First-principles data

## La2Pt4ZnAg3 (C222, orthorhombic)
r2SCAN+D3(BJ) results
N(E) within ~0.4 eV of E_F: 0.364 states/eV per atom
mixing energy relative to LaPt2Zn2 and LaPt2Ag2 in the I4/mmm structure: 5.135 meV per atom

## Ta4Nb7Mo (I4/mmm)
HSE06 results
N(E) within ~0.4 eV of E_F: 1.059 states/eV per atom

## Mn6Bi3SeS2 (C2/m, monoclinic)
r2SCAN results
N(E) within ~0.4 eV of E_F: 0.297 states/eV per atom
spin polarization around the Fermi energy: -1.03 %
maximum zone-centre vibrational frequency of the computational cell: 220.9 cm⁻¹
maximum spin magnetic moment on a single atom: 4.386 μ_B
mixing energy relative to Mn2BiS and Mn2BiSe in the R-3m structure: 2.618 meV per atom

## Ta2SnVS8 (Pmm2)
HSE06+D3(BJ) results
N(E) within ~0.4 eV of E_F: 0.192 states/eV per atom
spin polarization around the Fermi energy: -40.16 %
maximum spin magnetic moment on a single atom: 1.555 μ_B

## Au3Ag (Cmmm, orthorhombic)
LDA results
N(E) within ~0.4 eV of E_F: 0.292 states/eV per atom

## Sr3Ca3CoCu2Al3 (Cm), at 2 GPa
PBEsol results
N(E) within ~0.4 eV of E_F: 0.860 states/eV per atom

## Ca2RhPdZn (Cm, monoclinic)
HSE06 results
N(E) within ~0.4 eV of E_F: 0.307 states/eV per atom

## SiPt (Pm-3m, cubic)
BLYP results
N(E) within ~0.4 eV of E_F: 0.470 states/eV per atom